Calculated properties

Crystal, Space group, System, Functional, Remark, Result
cubic zinc sulphide, -, "zinc-site lead (Pb_Zn), overall spin moment 1 μB when the defect charge is +1, 0 μB when it is 0", DD-r2SCAN, such values missed their lab check, vertical emission energy if radiative (electron capture at charge +1) 2.10 eV; vertical photoionization energy (electron release from charge 0) 3.00 eV; vertical emission energy if radiative (hole capture at charge 0) 0.93 eV; vertical photoionization energy (hole release from charge +1) 1.83 eV
"MoCl5/GaN(10-10), clean surface", -, "not dissociated, surface concentration 1.01E14 cm-2", r2SCAN+rVV10, "partly dissociated, with a bond stretched by over 18%; at best metastable, as a reacted form is lower in r2SCAN+rVV10", shortest bond from adsorbate Cl to surface Ga 2.25 Å; shortest bond from adsorbate Mo to surface N 2.24 Å; largest change in Mo-Cl bond length on adsorption 0.438 Å
the third transition state in the aqueous cleavage of the Si-O bond of Si(OH)F2-OH by water (helped by H3PO4), -, "3 further explicit waters, etchant at 1 mol/L, associative path; at this point: H transfer", ωB97M-V/SMD//B3LYP-D4, -, Si-O Wiberg bond order (bond to the leaving group) 0.60; intrinsic atomic orbital charge on the central Si 1.97 e; intrinsic atomic orbital charge on the leaving O -0.79 e
gaseous ZnCl2(NHMe2), -, name: dichloro(dimethylamine)zinc, binary-encounter-Bethe (BEB) theory on G0W0 levels//ωB97X-D3(BJ), this method missed its lab check, peak total electron-impact ionization cross section 17.6 Å²
silicon (Si), -, "tellurium-tellurium pair (Te_Si–Te_Si), charge +1, spin 1/2, about C3v symmetry, nucleus: Te with 3 Si at 2.56 to 2.57 Å, part of the defect, 2.56 Å from the atom with the most spin", r2SCAN on HSE06 geometries, probably depends on the cell's size, net spin on the atom (in its Voronoi cell) 0.023 electrons
In-Ga-O in the amorphous phase (In:Ga at. ratio 2:1), -, "Ga atom (with a share of the trapped electrons; neighbours O at 1.88, 1.92 and 1.96 Å; nearest metal In at 2.77 Å; 1.6 Å from the defect) at an O vacancy (charge 0; the missing O was bonded to 2 In and 1 Ga; nearest metals Ga at 1.6 Å, In at 2.0 Å, In at 2.6 Å, In at 3.1 Å and In at 3.4 Å)", LAK on r2SCAN geometries, such values missed their lab check; a learned potential made the glass, quadrupole coupling C_Q of ⁷¹Ga -17.2 MHz; field-gradient asymmetry η 0.67
(CH3)2NNH2* → N(CH3)2* + NH2* on NH-precovered Ir(111) (7.8 NH/nm²), -, cell cross-section 1.03 nm^2, RPBE//rev-vdW-DF2, the layer has a lower arrangement that the search missed; it binds differently on the clean surface, "energy of the transition state less that on the clean surface, both relative to the gas 1.99 eV"
molybdenum mononitride (MoN), Pnma, "interstitial phosphorus diffusion, P replacing N by kick-out at equilibrium, rate-limiting saddle for (100) in-plane diffusion, P first shell 1 N, N host atoms displaced off ideal sites", r2SCAN, -, Bader charge of P 0.51 e; Bader volume of P 9.5 Å³